## interstitial F in amorphous In-Ga-Zn oxide (In:Ga:Zn = 4:1:1), at a site where it rests at charge -1 as a fluoride ion, with F bonded to In at 2.09 Å, In at 2.13 Å, Fermi level at the conduction band minimum, against ½F2
HSE06 (relaxed in HSE06) results
remark: a learned potential made the glass; not checked against measurements; one site in one model
formation energy (charge -1): -3.44 eV

## CH2C(O)CHC(CH)O adsorbed on Rh(211)
r2SCAN+rVV10//rev-vdW-DF2 results
remark: the same calculation in rev-vdW-DF2 missed its lab check; the slab's lower magnetic state isn't used
formation energy (against CH4(g), H2O(g) and H2(g)): 5.10 eV

## V_O–H complex with a single H in low-density a-InGaZnO$_{4}$ (density 5.53 g/cm³), average over sites, Fermi energy at the conduction band bottom, with respect to ½O$_{2}$ and ½H$_{2}$
DFT-r2SCAN results
remark: a learned potential made the glass; not checked against measurements; some of its traps are shallow in r2SCAN, and may ionise in a larger cell
formation energy (charge -1): 4.38 eV

## CCHCHC on Mo(321)
optB88-vdW//rev-vdW-DF2 results
remark: the same calculation in rev-vdW-DF2 missed its lab check
formation energy (against CH4(g) and H2(g)): 3.04 eV

## one F atom replacing one O atom in amorphous In-Zn oxide (In:Zn atomic ratio 1:5), site: O, original bonds: Zn 1.94/1.94/2.03/2.14 Å, Fermi level: CBM, reference states: ½F$_{2}$ and ½O$_{2}$
DD-PBE0 results
remark: a learned potential made the glass; not checked against measurements; one site in one model
formation energy (charge +1): -1.28 eV
formation energy (charge -1): -0.32 eV

## one added water molecule (whole or as two hydroxyls) in amorphous In-Zn oxide (In:Zn = 1:3), at a site beside a void where it rests at charge 0 as two hydroxyls, with O bonded to Zn at 1.95 Å, Zn at 2.09 Å, Zn at 2.13 Å, and O bonded to Zn at 2.01 Å, In at 2.19 Å, Zn at 2.46 Å, Fermi level at the conduction band minimum, against water vapour
DFT-HSE06 results
remark: a learned potential made the glass; not checked against measurements, and a related check on crystals missed; without dispersion; one site in one model; includes a lasting rearrangement of the glass
formation energy (charge 0): -0.54 eV

## MoI on Si-terminated h-MoSi$_{2}$(10$\bar{1}$1)
rev-vdW-DF2 results
remark: this method missed its lab check
formation energy (against Mo(s), HI(g) and H2(g)): -1.13 eV

## interstitial O in amorphous In-Ga oxide (In:Ga = 3:1), at a site where it rests at charge 0 as a peroxide ion, with O bonded to In at 2.13 Å, In at 2.32 Å, In at 2.38 Å, and O bonded to In at 2.14 Å, In at 2.15 Å, Fermi level at the conduction band minimum, against ½O2
DFT-r2SCAN results
remark: a learned potential made the glass; not checked against measurements, and a related check on crystals missed; a single hole may be bound too weakly; one site in one model; includes a lasting rearrangement of the glass
formation energy (charge -1): 0.39 eV

## star-C4 adsorbed on Si-terminated tetragonal WSi2(112), star-C4: three bare carbon atoms around a fourth
optB88-vdW//rev-vdW-DF2 results
remark: the same calculation in rev-vdW-DF2 missed its lab check; the surface itself rearranges
formation energy (against CH4(g) and H2(g)): 7.74 eV

## COOH adsorbed on Al/Sc-terminated Al3Sc(111)
rev-vdW-DF2 results
remark: this method missed its lab check
formation energy (against H2O(g), CH4(g) and H2(g)): 1.18 eV

## one Cl atom replacing one O atom in amorphous In-Zn oxide (In:Zn atomic ratio 2:1), site: O, original bonds: In 2.10/2.18/2.26/2.26 Å, Fermi level: CBM, reference states: ½Cl$_{2}$ and ½O$_{2}$
DFT-HSE06 results
remark: a learned potential made the glass; not checked against measurements; one site in one model; the ion has left its site, so it's more like an interstitial near a neutral vacancy
formation energy (charge -1): 2.77 eV

## N on O's site in amorphous In-Ga-Zn oxide (In:Ga:Zn = 1:4:1), at an O site originally bonded to Ga at 1.81 Å, Ga at 1.93 Å, Ga at 1.94 Å, Fermi level at the conduction band minimum, against ½N2 and ½O2
DFT-r2SCAN results
remark: a learned potential made the glass; not checked against measurements, and a related check on crystals missed; a single hole may be bound too weakly; one site in one model
formation energy (charge 0): 4.58 eV

## CHOH adsorbate on NbSi$_{2}$(10$\bar{1}$2), Si-terminated
RPBE//rev-vdW-DF2 results
remark: the same calculation in rev-vdW-DF2 missed its lab check; the surface itself rearranges
formation energy (against CH4(g), H2O(g) and H2(g)): 2.23 eV

## CCHCHC adsorbed on Ru(10-11)
rev-vdW-DF2 results
remark: this method missed its lab check
formation energy (against CH4(g) and H2(g)): 2.81 eV

## CH$_{2}$CH(O)CHCH on Ir(111)
rev-vdW-DF2 results
remark: this method missed its lab check
formation energy (against CH4(g), H2O(g) and H2(g)): 3.77 eV

## interstitial F in non-crystalline Ga$_{2}$O$_{3}$, mean across sites, E$_{F}$ at CBM, reservoir ½F$_{2}$
DFT-r2SCAN results
remark: a learned potential made the glass; not checked against measurements
formation energy (charge -1): -3.65 eV